Fe14RhIr (space group P4/mmm) by r2SCAN -> density of states at the Fermi level 0.63 per eV per atom